DFT results

rSCAN run on rhombohedral CsSbBr6 (space group R-3) (remark: doubtful: it includes the strain energy of another functional's geometry) finished: ΔH_f = -1.05 eV atom⁻¹
HSE06 run on HfMo2NbN4 (space group Pmm2) (remark: doubtful: it includes the strain energy of another functional's geometry) finished: ΔH_f = -0.88 eV atom⁻¹